orthorhombic CuO<sub>2</sub>Sr, cobalt-for-copper substitution, 1-in-8 replacement
functional: HSE06 hybrid DFT
largest spin moment on one atom: 2.555 μB

NbSeSi (P4/nmm, #129), gallium-for-silicon substitution, 1-in-8 replacement
functional: DFT-LDA
remark: doubtful: it includes the strain energy of another functional's geometry
substitution energy: 0.4 eV